Calculated properties

crystal  space group  method  result
CrPt<sub>8</sub>Ga<sub>2</sub>  C2/m  r²SCAN  number of electrons in occupied 4p states per Ga atom 2.2; gallium 4p band centre (filled states only, Fermi level at zero) -4.88 eV
Sc2Rh4GeSi  Amm2  r²SCAN  density of states at the Fermi level 0.45 per eV per atom